DFT results

| formula | symmetry | functional | mean distance from Fe to its 14 nearest neighbours [Å] |
|---|---|---|---|
| orthorhombic FeGa₄In₄Ru₃ | Imm2, no. 44 | GGA-PBEsol | 2.922 |